{"formula": "C-polar 3C-SiC(111) surface with CCH, CN and H coverages of 1/3 ML each at a strain of +0.8%", "xc": "DFT-PBEsol", "remark": "counted from the hydrogen-terminated face", "surface stress increment [N/m]": -0.749}
{"formula": "⅔ CH3 + ⅓ F on Si(111) at −3% strain", "xc": "LDA", "remark": "counted from the hydrogen-terminated face", "surface stress increment [N/m]": 0.274}
{"formula": "mixed F/OH-functionalized 3C-SiC(111) (Si face, F:OH = 2:1)", "xc": "DFT-PBEsol", "remark": "counted from the hydrogen-terminated face", "surface stress increment [N/m]": -0.0377}
{"formula": "CN on the C face of 3C-SiC(111) at −3% strain", "xc": "LDA", "remark": "counted from the hydrogen-terminated face", "surface stress increment [N/m]": -2.36}